Simulation summary

[DFT (r2SCAN)] P1 Se2 Te1 Y4 (space group P2/m, #10): E_f = -1.91 eV per atom
[DFT (PBEsol)] Ga1 Ir1 Ru1 Ti1 (space group R-3m, #166), periodic 2/2 multilayer: Debye temperature ΘD from the average sound velocity = 433.0 K
[hybrid DFT (HSE06)] Nb1 Ni2 (space group Fd-3m, #227): theoretical energy gap = 0.00 eV
[DFT (PBEsol)] ordered Sc2In0.5Ga0.5S (space group P-3m1, #164), periodic 2/2 multilayer: DOS near EF (about ±0.4 eV) = 0.539 states/eV per atom